Simulation summary

(010)-oriented SnSi₃CGe₃ surface (Amm2), 8.2 Å thick film by r2SCAN meta-GGA (remark: doubtful: it includes the strain energy of another functional's geometry) => surface energy 0.4 J/m2
(112̄0)-oriented BaSrNCl surface (R3m), 15.7 Å thick film by optB86b-vdW (remark: doubtful: it includes the strain energy of another functional's geometry) => surface energy 0.7 J/m2
CsVCl6 (F-43m), (110) surface, 14.2 Å film by r²SCAN+SOC (remark: doubtful: it includes the strain energy of another functional's geometry) => surface energy 0.1 J/m2
(100)-oriented SrZn₂AlSi surface (I4mm), 8.5 Å thick film by r2SCAN meta-GGA => surface energy 1.0 J/m2